We ran transition-state theory on rev-vdW-DF2//r2SCAN+rVV10 on tricarbonyl(trimethylenemethane)ruthenium adsorbed on a full inhibitor layer of (dimethylamino)trimethylsilane (bound by SiMe3(NMe2) + H* → SiC3H9* + C2H7N; 2.7 per nm²), less one molecule per cell, on amorphous Al2O3 with 7.2 OH per nm² (1.11 nm² cell) (remark: not checked against measurements; one patch of a glass that a learned potential made; the slab has a lower form; with estimated vibrations) and found that its k<sub>B</sub> T² d ln k<sub>des</sub>/dT for molecular desorption at 250 °C is 0.48 eV, its log10 of the first-order rate constant for molecular desorption in s⁻¹ at 150 °C is 11.8 and its log10 of the first-order rate constant for molecular desorption in s⁻¹ at 250 °C is 12.9.
When tricarbonyl(trimethylenemethane)ruthenium adsorbed on a full inhibitor layer of pyridine (bound by pyridine → pyridine*; 2.5 per nm²) on bare Ru(0001) slab (1.57 nm² cell) is calculated with transition-state theory on optB88-vdW//r2SCAN+rVV10 (remark: not checked against measurements; with estimated vibrations), the k<sub>B</sub> T² d ln k<sub>des</sub>/dT for molecular desorption at 250 °C is 0.62 eV, the log10 of the first-order rate constant for molecular desorption in s⁻¹ at 150 °C is 10.1, the log10 of the first-order rate constant for molecular desorption in s⁻¹ at 250 °C is 11.6 and the log10 of the first-order rate constant for molecular desorption in s⁻¹ at 350 °C is 12.5.
We ran transition-state theory on ωB97M-V//r2SCAN+rVV10 on Si2H6 adsorbed on methyl-terminated amorphous SiO<sub>2</sub> with residual OH (2.8 Si-CH<sub>3</sub> and 1.4 OH per nm²), a model of SiOCH (1.45 nm² cell) (remark: not checked against measurements; one patch of a glass that a learned potential made; the slab may have a lower form) and found that its k<sub>B</sub> T² d ln k<sub>des</sub>/dT for molecular desorption at 250 °C is 0.36 eV, its log10 of the first-order rate constant for molecular desorption in s⁻¹ at 150 °C is 10.9, its log10 of the first-order rate constant for molecular desorption in s⁻¹ at 250 °C is 11.7, its log10 of the first-order rate constant for molecular desorption in s⁻¹ at 350 °C is 12.3 and its log10 of the first-order rate constant for molecular desorption in s⁻¹ at 450 °C is 12.6.
When bis(cyclopentadienyl)dimethylhafnium adsorbed on amorphous HfO<sub>2</sub> surface with an OH density of 6.7 nm⁻² (1.19 nm² cell) is calculated with transition-state theory on optB88-vdW//r2SCAN+rVV10 (remark: not checked against measurements; one patch of a glass that a learned potential made), the k<sub>B</sub> T² d ln k<sub>des</sub>/dT for molecular desorption at 250 °C is 1.22 eV, the log10 of the first-order rate constant for molecular desorption in s⁻¹ at 150 °C is 3.2, the log10 of the first-order rate constant for molecular desorption in s⁻¹ at 250 °C is 6.0, the log10 of the first-order rate constant for molecular desorption in s⁻¹ at 350 °C is 7.9 and the log10 of the first-order rate constant for molecular desorption in s⁻¹ at 450 °C is 9.2.
We ran transition-state theory on rev-vdW-DF2//r2SCAN+rVV10 on bis(ethylcyclopentadienyl)ruthenium adsorbed on a full inhibitor layer of butanal (bound by butanal → C4H7O* + ½ H2; 4.0 per nm²), less one molecule per cell, on bare W(110) slab (1.48 nm² cell) (remark: not checked against measurements; with estimated vibrations) and found that its k<sub>B</sub> T² d ln k<sub>des</sub>/dT for molecular desorption at 250 °C is 0.70 eV, its log10 of the first-order rate constant for molecular desorption in s⁻¹ at 150 °C is 9.8, its log10 of the first-order rate constant for molecular desorption in s⁻¹ at 250 °C is 11.5 and its log10 of the first-order rate constant for molecular desorption in s⁻¹ at 350 °C is 12.5.
When MoCl5 adsorbed on a full inhibitor layer of pinacolborane (bound by HBpin + H* → BC6H12O2* + H2; 1.7 per nm²) on a-Si<sub>3</sub>N<sub>4</sub> with 4.3 NH<sub>2</sub>/nm² and 4.3 NH/nm² (1.16 nm² cell) is calculated with transition-state theory on HSE06-D3(BJ)//r2SCAN+rVV10 (remark: not checked against measurements; its electronic state is in doubt; one patch of a glass that a learned potential made; the slab has a lower form; with estimated vibrations), the k<sub>B</sub> T² d ln k<sub>des</sub>/dT for molecular desorption at 400 °C is 0.64 eV, the log10 of the first-order rate constant for molecular desorption in s⁻¹ at 250 °C is 10.4, the log10 of the first-order rate constant for molecular desorption in s⁻¹ at 400 °C is 11.8 and the log10 of the first-order rate constant for molecular desorption in s⁻¹ at 550 °C is 12.6.